Simulation summary

A neutral Li vacancy in a sheet of LiOH (24-atom cell) was studied in DFT-PBE, where its cell spin magnetic moment equals 1 μ_B and its maximum site-projected spin moment equals 0.075 μ_B.
Within DFT (LDA), C substituting for N (site 1 of 8) in GeSi5N8 in Pm (6.25% C) (remark: doubtful: the moment doesn't fit the electron count, so bands are partly filled on this k-mesh) is found to have a cell spin magnetic moment of 0.500 μ_B and a maximum site-projected spin moment of 0.189 μ_B.
A Cd dopant on a Ga site in GaN in P63mc (under +4.5% of biaxial strain in the (0001) plane, 1 in 18) was studied in DFT-PBE (remark: doubtful: the moment doesn't fit the electron count, so bands are partly filled on this k-mesh), where its cell spin magnetic moment equals 0.781 μ_B and its maximum site-projected spin moment equals 0.161 μ_B.
A W dopant on a Nb site in Ca2BiNbO6 in Amm2 (1 in 4) was studied in DFT (LDA), where its cell spin magnetic moment equals 0.999 μ_B and its maximum site-projected spin moment equals 0.531 μ_B.
Within DFT-PBEsol, a neutral Ge vacancy (6-fold site) in Sn3Ge3N8 in R-3m (28-atom cell) is found to have a cell spin magnetic moment of 3.999 μ_B and a maximum site-projected spin moment of 0.195 μ_B.
Within LAK, O substituting for N in willemite-II Si3N4 in I-43d (6.25% O) (remark: doubtful) is found to have a cell spin magnetic moment of 0.359 μ_B and a maximum site-projected spin moment of 0.026 μ_B.
Within PBE+D4, a P dopant on a Te site in wurtzite MgTe (under -0.75% of biaxial strain in the (0001) plane, 12.5% P) (remark: doubtful) is found to have a cell spin magnetic moment of 0.449 μ_B and a maximum site-projected spin moment of 0.192 μ_B.
F substituting for O (2-fold site) in α-Sr3P2O8 in R-3m (12.5% F) was studied in DFT-PBEsol, where its cell spin magnetic moment equals 1 μ_B and its maximum site-projected spin moment equals 0.257 μ_B.
Within RPBE, the neutral H interstitial in graphite (C) in P63/mmc (36-atom cell) (remark: doubtful: the moment doesn't fit the electron count, so bands are partly filled on this k-mesh) is found to have a cell spin magnetic moment of 0.753 μ_B and a maximum site-projected spin moment of 0.051 μ_B.
Within PBE+D3(BJ), I substituting for Se in W2S3Se in Pmn21 (1 in 4) (remark: doubtful) is found to have a cell spin magnetic moment of 0.170 μ_B and a maximum site-projected spin moment of 0.027 μ_B.
Si substituting for As (site 1 of 6) in GaAlAs2 in P3m1 (1 in 18) was studied in DFT-HSE06 (remark: doubtful), where its cell spin magnetic moment equals 0.000 μ_B and its maximum site-projected spin moment equals 0.000 μ_B.
Within LAK, a neutral Mg vacancy in Cs2Mg2Br3I3 in P-6m2 (30-atom cell) is found to have a cell spin magnetic moment of 2 μ_B and a maximum site-projected spin moment of 0.335 μ_B.
Within DFT-PBE, a neutral vacant Ge site (site 1 of 3) in SnGe3Si2N8 in Pm (28-atom cell) is found to have a cell spin magnetic moment of 4 μ_B.
A N dopant on an O site (10-fold site) in HfZrO4 in P-4m2 (3.12% N) was studied in DFT-PBE, where its cell spin magnetic moment equals 1 μ_B and its maximum site-projected spin moment equals 0.511 μ_B.
The neutral Cu interstitial in LaYTa2O8 in C2 (24-atom cell) was studied in DFT-PBE, where its cell spin magnetic moment equals 1 μ_B and its maximum site-projected spin moment equals 0.060 μ_B.
Within DFT-r2SCAN, a Se dopant on a Br site (3-fold site) in orthorhombic BaBr2 (1 in 16) is found to have a cell spin magnetic moment of 0.999 μ_B and a maximum site-projected spin moment of 0.506 μ_B.
Within PBEsol+D3(BJ), an I dopant on a Se site in InGa3SeS3 in P3m1 (1 in 4) (remark: doubtful: the moment doesn't fit the electron count, so bands are partly filled on this k-mesh) is found to have a cell spin magnetic moment of 0.555 μ_B and a maximum site-projected spin moment of 0.037 μ_B.
A Ga dopant on a Pb site in alpha-PbO (1 in 16) was studied in DFT (LDA), where its cell spin magnetic moment equals 1 μ_B and its maximum site-projected spin moment equals 0.173 μ_B.
A P dopant on an O site (site 3 of 8) in LaScTa2O8 in P1 (1 in 16) was studied in DFT-PBE, where its cell spin magnetic moment equals 1 μ_B and its maximum site-projected spin moment equals 0.696 μ_B.
Within vdW-DF-C09, N substituting for O (6-fold site) in A-type Y2O3 in P-3m1 (11.1% N) is found to have a cell spin magnetic moment of 1 μ_B and a maximum site-projected spin moment of 0.773 μ_B.
A Zr dopant on a La site (6-fold site) in La4Ti3O12 in R-3 (1 in 8) was studied in DFT-r2SCAN, where its cell spin magnetic moment equals 1 μ_B and its maximum site-projected spin moment equals 0.292 μ_B.
Within DFT-PBE, N substituting for O (next to 2 Mg and 2 Zn) in MgZn2O3 in Cmc21 (16.7% N) is found to have a cell spin magnetic moment of 1 μ_B and a maximum site-projected spin moment of 0.209 μ_B.
Within DFT-HSE06, a neutral vacant Fe site in FeBr3 in R-3 (under -2.4% of biaxial strain in the (0001) plane, 32-atom cell) (remark: doubtful) is found to have a cell spin magnetic moment of 2 μ_B and a maximum site-projected spin moment of 3.959 μ_B.
Within PW91, the neutral H interstitial in matlockite-type BaFCl in P4/nmm (24-atom cell) is found to have a cell spin magnetic moment of 1 μ_B and a maximum site-projected spin moment of 0.227 μ_B.
A Bi dopant on a Sn site in SnSiO4 in Cmmm (1 in 4) was studied in DFT-PBEsol (remark: doubtful), where its cell spin magnetic moment equals 0.250 μ_B and its maximum site-projected spin moment equals 0.057 μ_B.
P substituting for Se in a sheet of Al2SeS (1 in 9) was studied in DFT-PBE (remark: doubtful), where its cell spin magnetic moment equals 1 μ_B.
A neutral vacant Sc site (site 4 of 4) in ScAlN2 in P3m1 (48-atom cell) was studied in DFT-PBE, where its cell spin magnetic moment equals 2.999 μ_B and its maximum site-projected spin moment equals 0.477 μ_B.
Within DFT-r2SCAN, a Sb dopant on a Se site (site 3 of 5) in CdZn4Se5 in R3m (20% Sb) (remark: doubtful) is found to have a cell spin magnetic moment of 0.306 μ_B and a maximum site-projected spin moment of 0.124 μ_B.
A Bi dopant on a Ti site (site 2 of 2) in SrPbTi2O6 in P4mm (25% Bi) was studied in DFT-r2SCAN, where its cell spin magnetic moment equals 0.969 μ_B and its maximum site-projected spin moment equals 0.204 μ_B.
A Pb dopant on an In site in InP in I-4m2 (under -0.5% of biaxial strain in the (001) plane, 1 in 16) was studied in PBE+D3(BJ) (remark: doubtful), where its cell spin magnetic moment equals 0.491 μ_B and its maximum site-projected spin moment equals 0.051 μ_B.
Within SCAN, a neutral vacant Ga site in cubic spinel ZnGa2O4 (28-atom cell) is found to have a cell spin magnetic moment of 3 μ_B and a maximum site-projected spin moment of 0.407 μ_B.
Within DFT-PBEsol, a C dopant on a N site in tetragonal LiH2N (25% C) is found to have a cell spin magnetic moment of 1 μ_B.